DFT results

Crystal & Symmetry & Theory & Remark & Magnetic moment per atom [μB per atom] \\
\hline
NbGaAl2 & I-4m2 & r2SCAN & - & 0.0 \\
Bi2O3 & C2/m & r2SCAN+D4 & - & 0.0 \\
Bi$_{4}$AlGe$_{4}$O$_{18}$As & P$\bar{1}$, no. 2 & HSE06 & - & 0.0 \\
PaTlO$_{3}$ & Pm$\bar{3}$m, no. 221 & r2SCAN & - & 0.0 \\
AlNiHf & Pnma, no. 62 & r2SCAN & - & 0.0 \\
ReCuO$_{4}$ & P2/c, no. 13 & r2SCAN+U+rVV10 & - & 0.0 \\
Sc3HfN3 & Pm-3m & r2SCAN & the magnetic order is undecided & 0.1 \\
Sn$_{2}$NaI$_{5}$ & Pbam, no. 55 & HSE06+D3 & - & 0.0 \\
Pt$_{2}$YCa & P4/mmm, no. 123 & r2SCAN & - & 0.0 \\
In$_{2}$CaSe$_{4}$ & Pnma, no. 62 & HSE06+D3 & - & 0.0 \\
GaCu & P$\bar{6}$m2, no. 187 & PBEsol & - & 0.0 \\
NbLiF$_{6}$ & R$\bar{3}$, no. 148 & optB86b-vdW & - & 0.0 \\